DFT results

Q: What does r²SCAN give for an O atom (bonded to 1 In, 1 Ga and 2 Zn; 3.45 Å from the defect) at an O vacancy holding one H (charge -1; as H on metal; the missing O was bonded to 1 In, 1 Ga and 2 Zn; nearest metals Zn at 1.7 Å, Zn at 1.8 Å, Ga at 1.8 Å, In at 2.6 Å and Zn at 3.3 Å) in InGaZnO4 (amorphous, quench rate = 270 K/ps) (remark: not checked against measurements; a learned potential made the glass; it may ionize in a larger cell; metals trap two of the electrons, and in HSE06 such forms are almost never as stable as charge +1; without the cell's charged background, about 0.2 eV higher per unit of positive charge; with the core hole its sign may differ)?
A: The initial-state O 1s binding energy relative to the average for oxygen in the defect-free film is 0.17 eV and the ΔEB(O 1s, initial state) with respect to the same site in the defect-free cell is -0.19 eV.